Computed values

At the HSE06 level, NaMn2AuP2 in I4mm shows a magnetization M of 0.00 μB per atom. At the r²SCAN+rVV10 level, BiBr3 in R-3c shows a magnetization M of 0.00 μB per atom. According to r2SCAN, PbBrCl (lead chlorobromide) in F-43m, no. 216 has a magnetization M of 0.00 μB per atom. According to r²SCAN+rVV10, Cd2TeI2 in I-4m2 has a magnetization M of 0.00 μB per atom. At the optB86b-vdW level, TlScO2 in Pmmn shows a magnetization M of 0.00 μB per atom. At the PBE level, UCrB4 in P6/mmm, no. 191 shows a magnetization M of 0.17 μB per atom. At the r²SCAN+rVV10 level, Ba2CaCl6 in P-62m, no. 189 shows a magnetization M of 0.00 μB per atom. According to r2SCAN, NaNdS2 in R-3m, no. 166 (remark: 4f moments left out) has a magnetization M of 0.00 μB per atom.